Computed values

loss of one H atom from adsorbed CH₃C(CH)OH to the Rh(211) surface, leaving CH₃C(C)OH* and H* | rev-vdW-DF2 | TS C···H distance (bond cleavage) 1.50 Å | magnitude of the imaginary vibrational wavenumber at the saddle point, slab kept rigid 715 cm^-1 | Q_ads^TS (Bader, net) -0.17 e | ΔZPE‡ (forward) -0.14 eV
gaseous ZrCl4(PH3), name: tetrachloro(phosphine)zirconium | ωB97M-V//ωB97X-D3(BJ) | proportion of Cl 3p character in the vertically ionised molecular orbital 54 % | proportion of P 3p character in the vertically ionised molecular orbital 32 % | proportion of P 3s character in the vertically ionised molecular orbital 7 % | proportion of H 1s character in the vertically ionised molecular orbital 4 % | RMS radius of the orbital vacated by vertical ionization 2.5 Å
reaction MoCl₅* + SiH₃* → MoCl₄* + SiH₃Cl* on the Si-terminated Mo₃Si(110) surface | harmonic transition-state theory on rev-vdW-DF2 (remark: this method missed its lab check on barriers; close to its periodic image, so may depend on the cell's size) | log10 of the forward rate constant in site⁻¹ s⁻¹ at 200 °C and unit coverages 2.7 | log10 of the forward rate constant in site⁻¹ s⁻¹ at 300 °C and unit coverages 4.5 | log10 of the forward rate constant in site⁻¹ s⁻¹ at 400 °C and unit coverages 5.7 | log10 of the reverse rate coefficient in s⁻¹ per surface site at 300 °C, for unit coverages of the reacting species 0.2
monoclinic hafnium oxide (space group P2₁/c), Coᵢ defect, charge +1, spin 1, about Ci symmetry, nucleus: Co with 4 O at 2.00 to 2.04 Å and 2 Hf at 2.48 Å, part of the defect and with the most spin | r2SCAN on HSE06 geometries | local spin population from Voronoi analysis 1.873 electrons
an isolated pair of neutral K and Ag atoms, lowest electronic state found, relative to the separate atoms | scalar-relativistic Hartree-Fock (remark: not checked against measurements) | pair interaction energy at an interatomic distance of 1.2 Å 58.03 eV | pair interaction energy at an interatomic distance of 1.3 Å 39.72 eV | pair interaction energy at an interatomic distance of 1.4 Å 27.38 eV | pair interaction energy at an interatomic distance of 1.5 Å 19.00 eV | pair interaction energy at an interatomic distance of 1.6 Å 13.29 eV | pair interaction energy at an interatomic distance of 1.8 Å 6.677 eV
4H-silicon carbide (space group P6₃mc), Nᵢ defect, 4H polytype, charge -1, C1 symmetry, local vibrational mode: the 2nd highest of 2 | r2SCAN (remark: may lie within the host's longitudinal optical band) | harmonic vibrational frequency 988 cm^-1 | harmonic LVM frequency (defect nitrogen as ¹⁵N instead of ¹⁴N) 981 cm^-1 | harmonic vibrational frequency with carbon-13 substituted for carbon-12 at a neighbouring site 1.44 Å from the defect's nitrogen atom 975 cm^-1
amorphous indium gallium oxide with an atomic In:Ga ratio of 1:2, O atom (bonded to 2 In and 1 Ga; 3.54 Å from the defect) at interstitial H (charge -1; as a hydroxyl; nearest metals In at 2.4 Å, In at 2.7 Å, In at 2.7 Å, In at 2.8 Å and In at 3.0 Å) | HSE06 on r2SCAN geometries (remark: such values missed their lab check; a learned potential made the glass; it may ionize in a larger cell; metals trap two of the electrons, and in HSE06 such forms are almost never as stable as charge +1; includes a lasting rearrangement of the glass) | ¹⁷O C_Q -5.63 MHz
Si₂₂C₂₂O₃₃H₆₆ model of organosilicate glass (SiCOH) with a methyl-to-silicon ratio of 1, reaction Si-CH3 + HF → Si-F + CH4 of one molecule with one Si-CH3 bond, lowest found in a search over such bonds | r2SCAN+rVV10 (remark: barely checked against measurements; the glass is a bond-switching model; probably about 0.2 eV too low, to judge by coupled cluster on molecules) | transition state energy ETS (referenced to the free gas and pristine glass) 1.22 eV